Calculated properties

| formula | system | method | eΦ at an adsorbate coverage of 0.9 per nm² [eV] | average net Bader charge on each adsorbate at 0.9 nm^-2 [e] | eΦ at an adsorbate coverage of 2.6 per nm² [eV] | average net Bader charge on each adsorbate at 2.6 nm^-2 [e] | eΦ at an adsorbate coverage of 4.3 per nm² [eV] | average net Bader charge on each adsorbate at 4.3 nm^-2 [e] |
|---|---|---|---|---|---|---|---|---|
| an adlayer of HCOO on Rh(100) | 1.16 nm² cell | rev-vdW-DF2 | 5.12 | -0.53 | 4.73 | -0.52 | 4.41 | -0.52 |